| Formula | Space group | Case | Theory | Remark | Result |
|---|---|---|---|---|---|
| tuite (Ca3(PO4)2) | - | Na atom occupying a Ca lattice site, 6c site (0, 0, 0.2) | r2SCAN with HSE06 band edges | further charges may be stable | no. of unpaired electrons for defect charge 0 1; no. of unpaired electrons for defect charge -1 0.00 |
| Ca4As3 | Pbam | Ge atom occupying an As lattice site, 4f site at (0, 0.5, 0.12) | r2SCAN+rVV10 with HSE06 band edges | further charges may be stable | no. of unpaired electrons for defect charge 0 1; no. of unpaired electrons for defect charge -1 0.00 |
| PbC12N4H10Br2 | P-1 | O on N's site, site 2i at 0.49 0.56 0.47 | r2SCAN+rVV10 with HSE06 band edges | further charges may be stable | no. of unpaired electrons for defect charge +1 0.00; no. of unpaired electrons for defect charge 0 1 |
| Li2SnSe3 | Cc | F on Se's site, site 4a at 0.29 0.42 0.9 | r2SCAN+rVV10 with HSE06 band edges | - | no. of unpaired electrons for defect charge +1 0.00; no. of unpaired electrons for defect charge 0 1; no. of unpaired electrons for defect charge -1 0.00 |
| Ca2B6O11 | P21/c | Ca vacancy, site 4e at 0.03 0.01 0.28 | r2SCAN with HSE06 band edges | - | no. of unpaired electrons for defect charge -1 1; no. of unpaired electrons for defect charge -2 0.00 |
| Ca2Al2O5 | Fmmm | Mg atom occupying an Al lattice site, Wyckoff site 8g, x = 0.32, y = 0, z = 0 | r2SCAN with HSE06 band edges | further charges may be stable | no. of unpaired electrons for defect charge 0 1; no. of unpaired electrons for defect charge -1 0.00 |
| CsK2Ho(PO4)2 | P-3m1 | O self-interstitial | r2SCAN with HSE06 band edges | - | no. of unpaired electrons for defect charge +1 1; no. of unpaired electrons for defect charge 0 0.00; no. of unpaired electrons for defect charge -1 1; no. of unpaired electrons for defect charge -2 0.00 |
| MgSc2S4 | Fd-3m | Co atom occupying a Mg lattice site | r2SCAN with HSE06 band edges | - | no. of unpaired electrons for defect charge +1 4; no. of unpaired electrons for defect charge 0 3; no. of unpaired electrons for defect charge -1 2 |
| CdSiAsP | Cc | As-site vacancy | r2SCAN with HSE06 band edges | - | no. of unpaired electrons for defect charge +3 0.00; no. of unpaired electrons for defect charge +2 1; no. of unpaired electrons for defect charge +1 0.00; no. of unpaired electrons for defect charge 0 1; no. of unpaired electrons for defect charge -1 0.00; no. of unpaired electrons for defect charge -2 1 |
| C8H8Cu2N8 | P21/c | H vacancy, site 4e at 0.07 0.01 0.85 | r2SCAN+rVV10 with HSE06 band edges | further charges may be stable | no. of unpaired electrons for defect charge 0 1; no. of unpaired electrons for defect charge -1 0.00 |
| tetragonal LiBO2 | - | C atom occupying an O lattice site | r2SCAN with HSE06 band edges | - | no. of unpaired electrons for defect charge +4 0.00; no. of unpaired electrons for defect charge +2 0.00; no. of unpaired electrons for defect charge +1 1; no. of unpaired electrons for defect charge 0 0.00; no. of unpaired electrons for defect charge -1 1; no. of unpaired electrons for defect charge -2 0.00 |
| tetragonal Sr2MgMoO6 | - | Sr-site vacancy | r2SCAN with HSE06 band edges | further charges may be stable | no. of unpaired electrons for defect charge +2 0.00; no. of unpaired electrons for defect charge -1 1; no. of unpaired electrons for defect charge -2 0.00 |
| BaMg2Bi2 | P-3m1 | Bi self-interstitial | r2SCAN+rVV10 with HSE06 band edges | further charges may be stable | no. of unpaired electrons for defect charge +3 0.00; no. of unpaired electrons for defect charge +2 1; no. of unpaired electrons for defect charge +1 0.00; no. of unpaired electrons for defect charge 0 1; no. of unpaired electrons for defect charge -1 0.00 |
| InAsS3 | Cmc2_1 | S antisite on the As site | r2SCAN+rVV10 with HSE06 band edges | - | no. of unpaired electrons for defect charge +1 0.00; no. of unpaired electrons for defect charge 0 1; no. of unpaired electrons for defect charge -1 0.00 |
| InAl2Sb3 | Cc | Sb-site vacancy, crystallographic site 4a located at 0.13, 0.09, 0.39 | r2SCAN+rVV10 with HSE06 band edges | - | no. of unpaired electrons for defect charge +1 0.00; no. of unpaired electrons for defect charge 0 1; no. of unpaired electrons for defect charge -1 0.00; no. of unpaired electrons for defect charge -2 1; no. of unpaired electrons for defect charge -3 0.00 |
| Ca8AsP3I4 | R-3m | As antisite on the P site | r2SCAN+rVV10 with HSE06 band edges | - | no. of unpaired electrons for defect charge +1 1; no. of unpaired electrons for defect charge 0 0.00 |